| compound | space group | case | theory | isotropic ¹⁴N hyperfine coupling a [MHz] | axial ¹⁴N hyperfine coupling b (A∥ = a + 2b) [MHz] | quadrupole coupling eQVzz/h of ¹⁴N [MHz] | field-gradient asymmetry η | net spin on the atom (in its Voronoi cell) [electrons] | net s spin on the atom (in its PAW sphere) [electrons] |
|---|---|---|---|---|---|---|---|---|---|
| wurtzite AlN | P6₃mc | aluminum monovacancy complexed with a substitutional germanium impurity at the aluminum site, charge +1, spin 3/2, about Cs symmetry, nucleus: N with 1 Ge at 1.81 Å and 2 Al at 1.85 Å, 3.41 Å from the atom with the most spin | HSE | 6.11 | 2.53 | 1.95 | 0.33 | 0.153 | 0.008 |